crystal	case	method	remark	result
clean Ru(0001)	reaction SiC2H5Cl2* → SiCH3Cl* + CH2* + Cl* at a full inhibitor layer of dichlorodimethylsilane (bound by SiMe2Cl2 → SiC2H5Cl2* + ½ H2; 2.5 per nm²), 1.57 nm² cell	rev-vdW-DF2//r2SCAN+rVV10	r2SCAN+rVV10 missed its lab check on layers' densities and losses; other bonds change too; some of the layer's molecules broke further as it was packed; the products may lie far above their lowest places	reaction energy to the adsorbed products -1.26 eV
clean Rh(111)	reaction HfCl4 → HfCl4* (between the inhibitors) at a full inhibitor layer of (dimethylamino)trimethylsilane (bound by SiMe3(NMe2) → SiC5H14N* + ½ H2; 2.0 per nm²), 0.99 nm² cell	rev-vdW-DF2//r2SCAN+rVV10	not checked against measurements; its electronic state is in doubt; r2SCAN+rVV10's magnetism here may be an artefact; the inhibitors move aside, over an unknown barrier	reaction energy from the separated reactants to the adsorbed products -1.46 eV